First-principles data

r2SCAN on r2SCAN+rVV10 geometries run on amorphous SiO2 with a surface OH density of 4.1 nm⁻², intact adsorbed tricarbonyl(1,3-cyclohexadiene)ruthenium, adsorption density 0.69 nm⁻² (remark: one small patch, and a learned potential made the glass; the surface is metastable, as it has a lower form) finished: shift of the vacuum level by the adsorbate (relative to the adsorbate-free surface) = -0.22 eV